compound; symmetry; case; theory; remark; result
elementary step Ta(CH3)2* → Ta(CH2)(CH3)* + H* on the N-terminated (10-11) surface of ε-phase TaN; -; -; rev-vdW-DF2; this method puts whole depositions too far uphill; energy change of the surface reaction, each species adsorbed on its own -0.73 eV
Si0.5Ge0.5(100)-(2×1), with one H on each dimer atom; -; those unreacted Si-H bonds that were held in place (3 per cell) around the step Si-H* + HfCl4 → Si-HfCl3* + HCl, 1.2 nm² cell; finite-field PBEsol; "not checked against measurements; one random arrangement of the alloy; the product may have lower forms; each bond is taken as a local mode"; total integrated IR intensity of their stretching bands after the step (out-of-plane polarization) 21 km/mol
H/Si(110) (1 ML, one H on each top Si); -; "Cl atom (bonded to Si of the surface; one of 2 alike) of reacted Cl2 (split into 2 × Cl (on Si)), coverage 0.80 per nm²"; HSE06 ΔSCF on r2SCAN+rVV10 geometries; "not checked against measurements; other products may be lower"; Cl 2p3/2 core-electron binding energy shift (ΔCEBE) relative to Cl bound to Cl in an isolated Cl2 molecule -3.99 eV
breaking of the Si-N bond by F⁻(aq) in silicon nitride modeled as the cluster Si(NH2)2(OH)-NHSiH3; -; 4 further explicit waters, etchant at 1 mol/L, associative path; ωB97M-V/SMD//B3LYP-D4; "this method missed its lab check; the change with temperature is unreliable; ωB97M-V's Si-N barriers are far below those from measured etch rates"; "ΔG‡ at 80 °C (maximum rise in G from the reactants or any prior minimum) 77.1 kJ/mol; log10 of the Eyring rate constant per bond (s⁻¹) at 80 °C and 1 M etchant 1.5"
monoclinic ZrO2; P21/c; C on O's site next to Hf on Zr's site, charge -1, spin 1/2, on the O site with 4 Zr at a mean 2.21 Å, about C1 symmetry, nucleus: Hf with 6 O at 2.08 to 2.25 Å and 1 C at 2.23 Å, part of the defect, 2.23 Å from the atom with the most spin; HSE06; "this charge is never the stable one; the isotropic part lacks core polarization"; "smallest-magnitude principal value of the ¹⁷⁷Hf hyperfine tensor -18.4 MHz; intermediate-magnitude principal value of the ¹⁷⁷Hf hyperfine tensor -18.8 MHz; ¹⁷⁷Hf A-tensor eigenvalue of largest magnitude -20.5 MHz"
aminated m-HfO2(001) carrying 3.8 μ2-NH2 and 3.8 μ2-OH per nm²; -; "band of the Hf-N stretch of NH bonded to three Hf (mixed with the antisymmetric Hf-O stretch of O bonded to three Hf; skeletal bend at Hf bonded to N and five O; the lower in wavenumber of 2 such; one mode per cell) at the reacting site after the step N-H* + HfCl4 → N-HfCl3* + HCl, 1.1 nm² cell"; PBEsol; the product may have lower forms; average length of the bonds undergoing the stretching vibration 2.068 Å
O-vacancy defect in a-In-Sn-Zn-O of metal composition In:Sn:Zn = 1:1:1 (atomic); -; mean over sites, Fermi level at the conduction band minimum, against ½O2; r2SCAN; "a learned potential made the glass; not checked against measurements; some of its traps are shallow in r2SCAN, and may ionise in a larger cell"; formation energy in charge state 0 3.54 eV
diamond-cubic Ge; Fd-3m; P on Ge's site next to Sn on Ge's site, at the measured lattice, charge +1, atom: P with 3 Ge at 2.41 Å and 1 Sn at 2.56 Å, part of the defect; r2SCAN ΔSCF; "such values missed their lab check, which had only other elements; one k-point can split like atoms by about 0.3 eV"; "P 2p binding energy minus that of phosphorus substituting for germanium in charge state +1 -0.15 eV; initial-state component of the P 2p XPS chemical shift, referenced to phosphorus substituting for germanium in the +1 charge state -0.16 eV; final-state contribution to the P 2p core-level shift relative to P on the Ge site in charge state +1 0.01 eV"